| Crystal | Space group | System | Functional | Result |
|---|---|---|---|---|
| BeZnSi2As4 | I-4 | - | DFT (r2SCAN) | κ_L along a at room temperature (BTE, r2SCAN) 40.51 W m⁻¹ K⁻¹; κ_ph(300 K) parallel to b from the Peierls–Boltzmann equation at the r²SCAN level 40.51 W m⁻¹ K⁻¹; phonon thermal conductivity along the c axis at room temperature from r2SCAN Boltzmann transport calculations 36.37 W m⁻¹ K⁻¹; r2SCAN BTE mean free path Λ_50 at 50% thermal conductivity accumulation at room temperature 420.2 nm; isotopically pure average lattice thermal conductivity at room temperature (r2SCAN, BTE) 40.94 W m⁻¹ K⁻¹; four-phonon scattering rate of heat-carrying phonons normalized to their total rate at room temperature (Boltzmann equation, r2SCAN functional) 8.0 % |
| Li2TiV2O6 | C2/m | - | r2SCAN+U | B_0 105 GPa |
| UNi4Al | F-43m | - | DFT (LDA) | B_0 207 GPa |
| LaNiB3O7(221) surface | Cmme | - | r2SCAN+U | surface formation energy 1.0 J/m² |
| ThOTe | P4/nmm | gap: own, wavelength: 589, thickness: 500 | r2SCAN with independent particles and HSEsol's gap | polarization anisotropy of the absorption onset 1.13 eV; abs. coeff. (589 nm) 5.87 per μm; maximum theoretical power conversion efficiency (PCE) of a solar absorber layer 500 nm thick 12.3 %; independent-particle electronic dielectric constant 9.80 |
| CaCdGe | P-62m | - | DFT (r2SCAN) | volume per atom 23 A^3/atom |
| NaIn2Ga(110) surface | Pnma | - | r2SCAN+rVV10 | work function φ 3.8 eV |
| Li3ZnF6 | R3 | - | Meep, on r2SCAN | extinction ratio of the wire-grid polariser at a wavelength of 248 nm 0.0 dB; TM transmittance of the wire-grid polarizer at 248 nm 96 % |
| Ca3BN3 | P4/mmm | (110) surface | DFT (r2SCAN) | surface formation energy 0.7 J/m² |
| B2 LaAg(110) surface | - | - | DFT (r2SCAN) | work function φ 2.8 eV |
| Bi5CoFe4O15 | P1 | - | r2SCAN+U | ΔH_f -1.5 eV per atom |
| Sc4CoPt(110) surface | I422 | - | DFT (r2SCAN) | surface formation energy 1.4 J/m² |
| Ga2SiS(211) surface | I-42d | - | r2SCAN+rVV10 | surface formation energy 0.9 J/m² |
| TiP | P63/mmc | - | DFT (r2SCAN) | 300 K resistivity of 8-nm-wide square nanowires from r2SCAN, corrected for spin-orbit interaction where applicable 43.7 uOhm cm; r2SCAN Drude scattering time τ of electrons at room temperature, including any SOC correction 21.6 fs; phonon contribution to the electrical resistivity at 77 K (Ziman formula) 2.12 uOhm cm; bare plasma frequency from the r2SCAN functional, after any correction for spin-orbit effects 2.86 eV; (1/ρ)(dρ/dT) of the phonon-limited resistivity at room temperature in r2SCAN with any SOC correction 0.414 % per K; ρ_max/ρ_min over directions (r2SCAN, SOC-corrected where applicable) 1.44 |
| Nb5Si3 | P63/mcm | - | DFT (r2SCAN) | ratio of the two largest principal plasma energies (smaller/larger) 0.72; solar absorptivity of a planar surface 42 %; visible light transmission (VLT) at 10 nm film thickness 18.8 %; localised surface plasmon Q factor (−ε_1/ε_2) for 555 nm light 0.00; spectral reflectance at 555 nm 56 %; polarised reflectance contrast ΔR at 555 nm 3 points |
| Zr3Ga5(110) surface | Cmcm | - | DFT (r2SCAN) | work function φ 4.2 eV |